First-principles data

| Formula | Space group | System | Method | Result | experiment |
|---|---|---|---|---|---|
| InAlGaP3 | Cm | - | GGA-PBE | direction-averaged hole mass mh (harmonic mean) 0.292 m0 | - |
| In4PN3 | P-43m | - | PET-OMAD-S (machine-learned potential) | G_VRH 38.72 GPa; Young's modulus (Voigt–Reuss–Hill average) 103.7 GPa; elastic modulus C11 141.6 GPa; elastic modulus C12 90.25 GPa; elastic modulus C44 51.01 GPa; Hill-averaged Poisson ratio 0.339 | - |
| ordered V5Sn1.5Si1.5 | P-62m | -2.4% (10-10) biaxial strain | GGA-PBEsol | V/N 14.3 A^3/atom | - |
| Ge5Sn7 | P3m1 | - | GFN1-xTB (tight binding) | elastic modulus C44 16.26 GPa; Hill-averaged Poisson ratio 0.393; hardness (Vickers, empirical estimate) 1.976 GPa; longitudinal sound speed in the polycrystalline material 3.651 km s⁻¹; transverse elastic wave velocity in the polycrystal 1.532 km s⁻¹; θD from elastic constants 166.7 K | - |
| ordered Sn0.25Ge0.75 | R3m | uniaxial strain ε = -1% along [11-20] | GGA-PBEsol | DOS within ~0.2 eV of EF 0.064 states/eV per atom; ΔE vs. the undeformed cell 0.721 meV/atom; longitudinal stress in uniaxial tension (+) or compression (−) -0.882 GPa | - |
| CdZnO2 | R3m | +3% biaxial strain in the (10-10) plane, other dimensions held | GGA-PBE | minimum optical phonon frequency ω_min at the Γ point (imaginary modes negative) 70.45 1/cm | - |
| zinc-blende GaN | F-43m | - | r²SCAN+D4 | computed energy gap 2.19 eV | band gap = 3.3 eV (zincblende, 0 K, direct) |
| MoAsI | P-6m2 | - | rev-vdW-DF2 | E_f 0.09 eV/atom | - |